Computed values

Fe2AsBr (#187) (under 10 GPa) was studied in DFT (PBEsol), where its a-axis lattice constant equals 3.654 angstrom, its cell parameter along the c axis equals 4.979 angstrom, its density equals 7.688 g/cm^3, its nearest-neighbor distance averaged over all atoms equals 2.362 angstrom, its shortest center-to-vertex distance in the Br coordination polyhedron equals 2.506 angstrom and its first-shell Br bond distance (max.) equals 2.506 angstrom.
WC-type TaAs was studied in optB88-vdW, where its cell volume per atom equals 18 Å3/atom.
Within DFT (PBEsol), Sn5C4Ge (#160) is found to have a cell volume per atom of 18 Å3/atom.
Within DFT (r2SCAN), MgZnO2 (#156) is found to have a one-third of the trace of the high-frequency dielectric tensor of 3.470 and a long-wavelength refractive index n∞ averaged over polarisation directions of 1.863.
Within PET-OMat-S (machine-learned potential), fluorite-type SiO2 is found to have an E − E(P212121) of 1263 meV atom⁻¹.
Within r²SCAN+rVV10, Ni2Al (#164) (uniaxial [11-20] strain of +3%) is found to have a N(E) within ~0.2 eV of EF of 0.509 states/eV per atom, a strain energy of 1.296 meV atom⁻¹ and a stress along the uniaxial loading direction (positive for tension) of 2.315 GPa.
ZrTiSi4 (#38) was studied in DFT (r2SCAN) (remark: doubtful: it includes the strain energy of another functional's geometry), where its heat of formation equals -0.6 eV atom⁻¹.
Within DFT (PBEsol), CdHfO3 (Pm-3m) is found to have a heat of formation of -2.3 eV atom⁻¹.